Simulation summary

Compound & Case & Theory & Remark & Result \\
\hline
dimerized Si(100) (2×1) with a single H chemisorbed on every dimer atom & one impact of a neutral 5 eV H atom, at normal incidence onto a 0 K slab, aimed 0.1 Å from the highest Si, flight line 0.58 Å from H (1.4 Å above the top) and 0.10 Å from Si (at the top), depth below the top host atom, heights above it negative & r2SCAN molecular dynamics & one trajectory, not a mean & depth coordinate of the projectile at time 11.9 fs -1.03 Å; depth coordinate of the projectile at time 14.9 fs -1.25 Å; depth coordinate of the projectile at time 22 fs -1.86 Å; depth coordinate of the projectile at time 29.4 fs -2.47 Å; depth coordinate of the projectile at time 36.9 fs -3.11 Å; depth coordinate of the projectile at time 44.8 fs -3.76 Å \\
α-quartz SiO$_{2}$(0001) with 9.7 geminal silanols per nm² after substituting Cl for 6.3 OH per nm² & one impact of a neutral 25 eV Ar atom, normal incidence (θ = 0°), target point 0.1 Å from the highest Si atom, passing 1.97 Å from Cl 2.7 Å above the top and 1.32 Å from H 1.7 Å above the top, slab held at 0 K, depth below the uppermost host atom (negative values above it) & r2SCAN molecular dynamics & one trajectory, not a mean & depth coordinate of the projectile at time 1.2 fs -5.85 Å; depth coordinate of the projectile at time 7.1 fs -5.20 Å; depth coordinate of the projectile at time 13 fs -4.55 Å; depth coordinate of the projectile at time 19 fs -3.91 Å; depth coordinate of the projectile at time 25.1 fs -3.28 Å; depth coordinate of the projectile at time 31.4 fs -2.65 Å \\